Computed values

Formula & Space group & Case & Theory & Remark & Result \\
\hline
Si-on-Al substitutional defect at a CsCl-type NiAl Σ5 (210)[001] symmetric tilt CSL boundary & - & with 5.45 solute atoms per square nanometre & PBEsol + Landauer transport & the same calculation in r2SCAN missed its lab check on pure metals' clean boundaries; may not be converged & solute-induced increase in specific grain boundary resistance 0.129 fΩ m²; RA product 0.912 fΩ m²; mean reflection coefficient for electrons 48.2 %; Landauer G/A 0.5290 ×10¹⁵ S/m² \\
amorphous InGaO_x (In/Ga = 1/2) & - & O atom (bonded to 3 In; 3.10 Å from the defect) at an O vacancy (charge 0; the missing O was bonded to 3 Ga; nearest metals Ga at 1.4 Å, Ga at 1.6 Å, Ga at 2.3 Å, In at 3.2 Å and In at 3.7 Å) & DFT-r2SCAN & not checked against measurements; a learned potential made the glass; includes a lasting rearrangement of the glass; with the core hole its sign may differ & O 1s binding energy shift without final-state effects, relative to the O average in the defect-free film -0.19 eV; ΔE$_{B}$(O 1s, initial state) with respect to the same site in the defect-free cell 0.11 eV \\
wurtzite GaN & P63mc & Sc on Ga's site next to a vacancy of Ga, charge 0, spin 3/2, about Cs symmetry, nucleus: Sc with 4 N at 1.99 to 2.11 Å, part of the defect, 4.63 Å from the atom with the most spin & PBEsol on HSE06 geometries & transition-metal guests' couplings missed their lab check & ⁴⁵Sc isotropic hfc constant -0.30 MHz; (A$_{∥}$ − a$_{iso}$)/2 for the ⁴⁵Sc nucleus 1.61 MHz \\
alpha-alumina & R-3c & hafnium–nitrogen defect pair (Hf$_\text{Al}$–N$_\text{O}$), charge-state-specific ground-state geometry & DFT-HSE06 & the supercell may bias an open shell's anisotropy; not checked against measurements & slope of defect formation energy vs. (001) biaxial tensile strain, charge state +1, Fermi level at VBM -256 meV/%; dE_f/dε for uniaxial stress ∥ [100] (ε > 0 in tension, q = +1, E$_{F}$ = E$_{VBM}$, min. over orientations) -108 meV/%; maximum strain derivative of the defect formation energy over orientations, uniaxial tension along [100], charge state +1, Fermi level at the VBM -81 meV/% \\
copper dialuminide & I4/mcm & self-supporting film (orientation (100), thickness 1.1 nm), 11-atomic-layer slab with two Al-terminated surfaces, each cleaved 1.09 Å above the underlying Al layer, top side carrying an ordered N adlayer of 3.5 × 10¹⁴ atoms/cm² & DFT-r2SCAN & partly reconstructed from the ideal cut & DOS(E$_{F}$) normalised by the number of atoms in the conductor 0.448 states/(eV atom) \\
rutile titanium dioxide & - & manganese substituting for titanium (Mn$_\text{Ti}$), total magnetization (μB): 4 for q = +1, 3 for q = 0 & DFT-HSE06 & the same atoms are lower as another defect; depends on the cell's size; from an extrapolated curve; such barriers missed their lab check, and real ones can be far lower & activation barrier for capture of an electron at charge +1, Marcus model 0.93 eV \\
wurtzite aluminum nitride & P6$_{3}$mc & boron–vacancy defect pair (B$_\text{Al}$–V$_\text{Al}$), charge -1, spin 1, about C1 symmetry, nucleus: Al with 4 N at 1.87 to 1.93 Å, 3.02 Å from the atom with the most spin & PBEsol on HSE06 geometries & the isotropic part lacks core polarization & isotropic hyperfine parameter a for ²⁷Al -10.3 MHz; ²⁷Al dipolar hyperfine coupling b (A$_{∥}$ = a$_{iso}$ + 2b) 0.40 MHz \\
amorphous In-Zn oxide (In:Zn = 2:1) & - & O atom (of a hydroxyl; neighbours In at 2.22 Å (which has 6 O), In at 2.25 Å (6 O), In at 2.37 Å (6 O); H at 0.983 Å; 0.98 Å from the defect) at interstitial H (charge +1; as a hydroxyl; nearest metals In at 2.7 Å, In at 2.8 Å, Zn at 2.8 Å, In at 2.9 Å and In at 3.1 Å) & r²SCAN with a full core hole & such values missed their lab check; a learned potential made the glass & O K-edge absorption onset shift relative to the same atom without the defect 1.78 eV; O K-edge absorption centroid shift relative to the same atom without the defect 0.74 eV \\
Sn(CH$_{3}$)Cl···In(CH$_{3}$)$_{2}$Cl product complex formed by gas-phase ligand exchange between SnCl$_{2}$ and In(CH$_{3}$)$_{3}$ & - & singlet spin state & ωB97X-D3(BJ) & - & interatomic distance R(Sn-Cl) for the bond cleaved during the reaction 2.58 Å; bond order (Mayer) of the Sn–Cl bond broken on going from reactants to products 0.53; interatomic distance R(In-C) for the bond cleaved during the reaction 4.07 Å; bond order (Mayer) of the In–C bond broken on going from reactants to products 0.00; Sn–C distance (bond formed in the reaction) 2.17 Å; Mayer bond order of the new Sn–C bond made by the reaction 1.06 \\
RuSi & Pm-3m & Na migration by the vacancy mechanism, on Si's site, paired with a vacancy of Si & DFT-r2SCAN & not checked against measurements; may not be converged with the cell's size & vacancy–solute binding energy, positive for attraction -0.44 eV \\
amorphous mixed oxide of indium, gallium and zinc in the atomic proportions 3:1:1 & - & O atom (neighbours Ga at 1.87 Å (which has 5 O), Zn at 1.91 Å (4 O), In at 2.07 Å (6 O); 2.4 Å from the defect) at an O vacancy holding one H (charge +1; as H on metal; the missing O was bonded to 1 In and 2 Ga; nearest metals Ga at 1.9 Å, Ga at 2.2 Å, In at 2.8 Å, In at 3.4 Å and In at 3.5 Å) & DFT-r2SCAN & such values missed their lab check; a learned potential made the glass; the sign means little, as η is near 1 & ¹⁷O C_Q 3.78 MHz; η$_{Q}$ 0.84 \\
water attack on SiH$_{2}$(OH)-H with Si–H bond rupture in aqueous media & - & associative route in pure H₂O, 3 explicit waters in addition to the reactants & ωB97M-V/C-PCM//B3LYP-D4 & this method missed its lab check; in ωB97M-V/SMD it lies below a neighboring minimum, so is no barrier from that side & relative Gibbs free energy of TS1 (Si-O bond forming and 2 H transfers, 25 °C, separated reactants set to zero) 99.9 kJ mol⁻¹ \\